DFT results

crystal & case & method & remark & result \\
\hline
cleavage of the Si–C bond in Si(OH)$_3$-CH$_3$, a molecular model of low-k organosilicate glass, by the F⁻ ion in water & no added explicit water, 1 mol L⁻¹ etchant, associative reaction path & r²SCAN-D4/SMD//B3LYP-D4 & this method missed its lab check; the change with temperature is unreliable; B3LYP-D4 and ωB97M-V disagree, so the saddle may be misplaced; with so few waters the barrier may be far off & log10 of the pseudo-first-order Eyring rate constant per bond in s⁻¹ at 80 °C and 1 mol/L etchant -3.4 \\
the aqueous cleavage of the Ge-Si bond of Ge(SiH3)(OH)2-SiH3 (a cluster model of SiGe) by HF & no further explicit waters, etchant at 1 mol/L, direct path with no adduct & r²SCAN-D4/SMD//B3LYP-D4 & this method missed its lab check; the change with temperature is unreliable; ωB97M-V's barriers for Ge and SiGe are far above those from measured etch rates & log10 of the pseudo-first-order Eyring rate constant per bond in s⁻¹ at 80 °C and 1 mol/L etchant -10.7 \\
Si–O bond cleavage in Si(OSiH$_3$)F$_2$-OSiH$_3$ (a cluster model of SiO$_2$) by OH⁻ in aqueous solution & no added explicit water, 1 mol L⁻¹ etchant, associative reaction path & LC-ωPBE-D3(BJ)/SMD//B3LYP-D4 & this method missed its lab check; the change with temperature is unreliable; with so few waters the barrier may be far off & log10 of the pseudo-first-order Eyring rate constant per bond in s⁻¹ at 80 °C and 1 mol/L etchant 1.6 \\
aqueous oxidation of the SiH(OH)-Si back bond at an edge site of an H-capped Si10 cluster modelling silicon (100), by H$_2$O$_2$ with HF & nonconcerted oxidation, 3 additional explicit H₂O, 1 M preformed etchant complex & PBE0-D3(BJ)/SMD//B3LYP-D4 & this method missed its lab check; the change with temperature is unreliable & log10(k$_{Eyring}$/s⁻¹) per bond at 80 °C with 1 mol/L pre-associated etchant 1.5 \\
HF$_2$⁻/NH$_4$⁺ etching of the Ge-H bond of GeH$_3$-H in water & 3 extra explicit H2O, [preassociated etchant] = 1 M, direct route, no adduct & ωB97M-V/C-PCM//B3LYP-D4 & this method missed its lab check; the change with temperature is unreliable; ωB97M-V's barriers for Ge and SiGe are far above those from measured etch rates & log10(k$_{Eyring}$/s⁻¹) per bond at 80 °C with 1 mol/L pre-associated etchant -7.5 \\
reaction of H$_3$PO$_4$ with Ge(OH)$_3$–OGe(OH)$_3$ (model compound for GeO$_2$) that cleaves the Ge–O linkage in aqueous solution & no added explicit water, 1 mol L⁻¹ etchant, associative reaction path & ωB97M-V/C-PCM//B3LYP-D4 & this method missed its lab check; the change with temperature is unreliable & log10 of the pseudo-first-order Eyring rate constant per bond in s⁻¹ at 80 °C and 1 mol/L etchant 8.1; log10 of the pseudo-first-order Eyring rate constant per bond in s⁻¹ at 160 °C and 1 mol/L etchant 7.2 \\
the aqueous cleavage of the Si-N bond of SiF2-NH in the ring SiF2NH(SiH2NH)3 (a cluster model of silicon nitride) by HF & 3 further explicit waters, etchant at 1 mol/L, associative path & PBE0-D3(BJ)/SMD//B3LYP-D4 & this method missed its lab check; the change with temperature is unreliable; ωB97M-V's Si-N barriers are far below those from measured etch rates & log10 of the pseudo-first-order Eyring rate constant per bond in s⁻¹ at 80 °C and 1 mol/L etchant 6.0 \\
aqueous cleavage of the Sn-O bond of Sn(OH)3-OZn(OH)(H2O)2 (a cluster model of an oxide of In, Ga, Zn or Sn, such as IGZO or ITO) by HF with H3O⁺ & 3 extra explicit H2O, [preassociated etchant] = 1 M, via initial coordination of the entering group to the metal & LC-ωPBE-D3(BJ)/SMD//B3LYP-D4 & this method missed its lab check; the change with temperature is unreliable; the metal has fewer neighbors than in many solids, so may react far more easily than its film; the metal may hold too few waters; ωB97M-V's barriers on metals are below measured ones; forms with a further bridge, which can be much lower, were left out & log10(k$_{Eyring}$/s⁻¹) per bond at 80 °C with 1 mol/L pre-associated etchant 7.9 \\
attack by two HF(aq) on the SiN_x model cluster Si(NHSiH$_3$)(NH$_2$)$_2$-NH$_2$ with rupture of the Si–N bond & 3 extra explicit H2O, [preassociated etchant] = 1 M, associative mechanism & PBE0-D3(BJ)/SMD//B3LYP-D4 & this method missed its lab check; the change with temperature is unreliable; ωB97M-V's Si-N barriers are far below those from measured etch rates & log10(k$_{Eyring}$/s⁻¹) per bond at 80 °C with 1 mol/L pre-associated etchant 5.9 \\
aqueous cleavage of the Si-O bond of Si(OH)3-OC(O)CH3 (a cluster model of deposited SiO2) by HF with H3O⁺ & 3 extra explicit H2O, [preassociated etchant] = 1 M, associative mechanism & PBE0-D3(BJ)/SMD//B3LYP-D4 & this method missed its lab check; the change with temperature is unreliable & log10(k$_{Eyring}$/s⁻¹) per bond at 80 °C with 1 mol/L pre-associated etchant 4.0 \\
Si-Si cleavage by HF$_2$⁻(aq) in silicon modeled as the SiH$_3$-SiH$_3$ cluster & associative attack at 1 molar etchant, with 2 more water molecules included explicitly & r²SCAN-D4/SMD//B3LYP-D4 & this method missed its lab check; the change with temperature is unreliable & log10 of the pseudo-first-order Eyring rate constant per bond in s⁻¹ at 80 °C and 1 mol/L etchant -2.6 \\
oxidative attack of aqueous H$_2$O$_2$, together with NH$_3$, on the Ge–Si bond of the SiGe model cluster Ge(SiH$_3$)$_2$(OH)-SiH$_3$ & nonconcerted oxidation, 3 additional explicit H₂O, 1 M preformed etchant complex & PBE0-D3(BJ)/SMD//B3LYP-D4 & this method missed its lab check; the change with temperature is unreliable; ωB97M-V's barriers for Ge and SiGe are far above those from measured etch rates & log10(k$_{Eyring}$/s⁻¹) per bond at 80 °C with 1 mol/L pre-associated etchant 3.8 \\
aqueous cleavage of the Si-N bond of Si(OSi(OH)3)(OH)2-NHSiH3 (a cluster model of nitride with silica on it) by H3PO4 with H3O⁺ & 3 extra explicit H2O, [preassociated etchant] = 1 M, associative mechanism & ωB97M-V/C-PCM//B3LYP-D4 & this method missed its lab check; the change with temperature is unreliable; ωB97M-V's Si-N barriers are far below those from measured etch rates & log10(k$_{Eyring}$/s⁻¹) per bond at 80 °C with 1 mol/L pre-associated etchant 6.3; log10(k$_{Eyring}$/s⁻¹) per bond at 160 °C with 1 mol/L pre-associated etchant 5.1 \\
Si-O bond breaking by H$_3$PO$_4$(aq) plus H$_3$O⁺(aq) in SiO$_2$ modeled as a Si(OSiH$_3$)(OH)F-OSiH$_3$ cluster & 3 extra explicit H2O, [preassociated etchant] = 1 M, associative mechanism & r²SCAN-D4/SMD//B3LYP-D4 & this method missed its lab check; the change with temperature is unreliable & log10(k$_{Eyring}$/s⁻¹) per bond at 80 °C with 1 mol/L pre-associated etchant 1.2; log10(k$_{Eyring}$/s⁻¹) per bond at 160 °C with 1 mol/L pre-associated etchant 1.3 \\
NH$_3$-mediated hydrolytic cleavage of the Si–Si bond of the silicon model cluster SiF$_3$-SiH$_3$ in water & associative attack at 1 molar etchant, with 3 more water molecules included explicitly & ωB97M-V/C-PCM//B3LYP-D4 & this method missed its lab check; the change with temperature is unreliable & log10 of the pseudo-first-order Eyring rate constant per bond in s⁻¹ at 80 °C and 1 mol/L etchant 2.0 \\
breaking of the Y-O bond by HCl(aq) in yttrium silicate modeled as the cluster Y(OH)$_2$(H$_2$O)-OSi(OH)$_3$ & 3 extra explicit H2O, [preassociated etchant] = 1 M, via initial coordination of the entering group to the metal & ωB97M-V/C-PCM//B3LYP-D4 & this method missed its lab check; the change with temperature is unreliable; the metal has fewer neighbors than in many solids, so may react far more easily than its film; the metal may hold too few waters; ωB97M-V's barriers on metals are below measured ones; forms with a further bridge, which can be much lower, were left out & log10(k$_{Eyring}$/s⁻¹) per bond at 80 °C with 1 mol/L pre-associated etchant 7.2 \\
ethylenediamine-mediated hydrolysis of the Si–O linkage in the SiO$_2$ model compound Si(OSiH$_3$)$_3$-OH under aqueous conditions & associative attack at 1 molar etchant, with 3 more water molecules included explicitly & PBE0-D3(BJ)/SMD//B3LYP-D4 & this method missed its lab check; the change with temperature is unreliable & log10 of the pseudo-first-order Eyring rate constant per bond in s⁻¹ at 80 °C and 1 mol/L etchant 3.0 \\
aqueous cleavage of the Ge-Si bond of GeH2-Si on an edge of a ten-atom cage cut from silicon and capped with H, as on a (100) face, with Si elsewhere (a cluster model of SiGe) by OH⁻ & direct reaction in 1 M etchant without forming an adduct, 3 extra explicit solvent waters & ωB97M-V/C-PCM//B3LYP-D4 & this method missed its lab check; the change with temperature is unreliable; ωB97M-V's barriers for Ge and SiGe are far above those from measured etch rates & log10 of the pseudo-first-order Eyring rate constant per bond in s⁻¹ at 80 °C and 1 mol/L etchant -5.1 \\
wet-chemical scission of the yttrium silicate model compound Y(OH)$_2$(H$_2$O)–OSi(OH)$_3$ at its Y–O linkage by HF combined with H$_3$O⁺ in aqueous medium & 3 extra explicit H2O, [preassociated etchant] = 1 M, via initial coordination of the entering group to the metal & PBE0-D3(BJ)/SMD//B3LYP-D4 & this method missed its lab check; the metal has fewer neighbors than in many solids, so may react far more easily than its film; the metal may hold too few waters; ωB97M-V's barriers on metals are below measured ones; forms with a further bridge, which can be much lower, were left out & log10(k$_{Eyring}$/s⁻¹) per bond at 25 °C with 1 mol/L pre-associated etchant 5.2 \\
Si-H oxidation in Si(OSiH$_3$)(SiH$_3$)$_2$-H by aqueous ClO⁻ (Si native oxide cluster model) & 3 additional explicit water molecules, 1 M etchant, stepwise oxidation & r²SCAN-D4/SMD//B3LYP-D4 & this method missed its lab check; the change with temperature is unreliable; only the oxidant's O transfer was searched, and its Cl transfer may be much faster & log10 of the pseudo-first-order Eyring rate constant per bond in s⁻¹ at 80 °C and 1 mol/L etchant 6.3 \\
Si–O bond cleavage in Si(OH)$_3$-OSi(OH)$_2$F (a cluster model of SiO$_2$) by OH⁻ in aqueous solution & associative attack at 1 molar etchant, with 3 more water molecules included explicitly & ωB97M-V/C-PCM//B3LYP-D4 & this method missed its lab check; the change with temperature is unreliable & log10 of the pseudo-first-order Eyring rate constant per bond in s⁻¹ at 80 °C and 1 mol/L etchant 1.6 \\
the aqueous cleavage of the Si-O bond of Si(OH)3-OHf(OH)3 (a cluster model of a silicate of Hf) by water (helped by H3PO4) & 3 further explicit waters, etchant at 1 mol/L, associative path & ωB97M-V/SMD//B3LYP-D4 & this method missed its lab check; the change with temperature is unreliable; the metal has fewer neighbors than in many solids, so may react far more easily than its film; the metal may hold too few waters; forms with a further bridge, which can be much lower, were left out & log10 of the pseudo-first-order Eyring rate constant per bond in s⁻¹ at 80 °C and 1 mol/L etchant 0.4; log10 of the pseudo-first-order Eyring rate constant per bond in s⁻¹ at 160 °C and 1 mol/L etchant 2.4 \\
the aqueous cleavage of the Si-O bond of Si(OSiH3)(OH)2-OSiH3 (a cluster model of SiO2) by OH⁻ & 2 further explicit waters, etchant at 1 mol/L, associative path & ωB97M-V/C-PCM//B3LYP-D4 & this method missed its lab check; the change with temperature is unreliable & log10 of the pseudo-first-order Eyring rate constant per bond in s⁻¹ at 80 °C and 1 mol/L etchant 5.2 \\
aqueous-phase H$_2$SO$_5$ oxidation of the Ge-H bond in GeH$_3$-H & microsolvated by 3 additional waters, 1 M etchant with its components preassociated, oxidation in a single step & LC-ωPBE-D3(BJ)/SMD//B3LYP-D4 & this method missed its lab check; the change with temperature is unreliable; B3LYP-D4 and ωB97M-V disagree, so the saddle may be misplaced; ωB97M-V's barriers for Ge and SiGe are far above those from measured etch rates & log10(k$_{Eyring}$/s⁻¹) per bond at 80 °C with 1 mol/L pre-associated etchant -10.0; log10(k$_{Eyring}$/s⁻¹) per bond at 130 °C with 1 mol/L pre-associated etchant -7.9 \\